Calculated properties

compound; symmetry; functional; result
Mn₃RuTa₄; Pmmm, #47; r²SCAN; "first-neighbor distance r(Ta–Mn) 2.59 Å; first-neighbor distance r(Ta–Ru) 2.67 Å"
HfLaSe₃; C2/m, #12; r2SCAN+rVV10; "first-neighbor distance r(Hf–Se) 2.68 Å; first-neighbor distance r(La–Se) 3.00 Å"
α-Sr; -; r²SCAN; Sr–Sr nearest-neighbor distance 4.32 Å
Cl₉Rb₂Ta₃; C2/m, #12; r2SCAN+rVV10; "first-neighbor distance r(Ta–Cl) 2.46 Å; first-neighbor distance r(Rb–Cl) 3.13 Å"
C12H24Br8Fe2N24Zn; P-3; r2SCAN+rVV10; "first-neighbor distance r(C–H) 1.08 Å; N–N nearest-neighbor distance 1.29 Å; first-neighbor distance r(C–N) 1.32 Å; first-neighbor distance r(Zn–N) 2.15 Å; first-neighbor distance r(Fe–Br) 2.33 Å"
La₃Pt₂; R3̄m, #166; r2SCAN+rVV10; first-neighbor distance r(La–Pt) 2.89 Å
LaNa₃Nd₂Se₆; C2/m, #12; r2SCAN+rVV10; "first-neighbor distance r(Nd–Se) 2.96 Å; first-neighbor distance r(La–Se) 3.00 Å; first-neighbor distance r(Na–Se) 3.02 Å"
hexagonal AmI₃; -; r2SCAN+rVV10; first-neighbor distance r(Am–I) 3.09 Å
Bi3BO6; Pnma; r²SCAN; "first-neighbor distance r(B–O) 1.43 Å; first-neighbor distance r(Bi–O) 2.07 Å"
Np₃Se₈Tl₄Y; R3̄m, #166; r2SCAN+rVV10; "first-neighbor distance r(Y–Se) 2.88 Å; first-neighbor distance r(Np–Se) 2.93 Å; first-neighbor distance r(Tl–Se) 3.29 Å"
AgBa₃O₉Ta₂; C2/m, #12; r²SCAN; "first-neighbor distance r(Ta–O) 1.90 Å; first-neighbor distance r(Ag–O) 2.10 Å; first-neighbor distance r(Ba–O) 2.84 Å"
Na3Y2MoO6; C2/m; r2SCAN+U; "first-neighbor distance r(Mo–O) 2.19 Å; first-neighbor distance r(Y–O) 2.27 Å; first-neighbor distance r(Na–O) 2.41 Å"
Co₂Sc₆Te; Immm, #71; r²SCAN; "Co–Co nearest-neighbor distance 2.21 Å; first-neighbor distance r(Sc–Co) 2.50 Å; first-neighbor distance r(Sc–Te) 2.92 Å"
LaMg₂Pd₂Sn₂; R3̄m, #166; r²SCAN; "first-neighbor distance r(Pd–Sn) 2.72 Å; first-neighbor distance r(Mg–Pd) 2.77 Å; first-neighbor distance r(La–Sn) 3.31 Å"
AuBa₅Rh₂; I4/mcm, #140; r²SCAN; "Rh–Rh nearest-neighbor distance 2.87 Å; first-neighbor distance r(Ba–Rh) 3.21 Å; first-neighbor distance r(Ba–Au) 3.61 Å"
Sc2Pd3Ga2; C2/m; r²SCAN; "Ga–Ga nearest-neighbor distance 2.49 Å; first-neighbor distance r(Pd–Ga) 2.54 Å; first-neighbor distance r(Sc–Pd) 2.74 Å"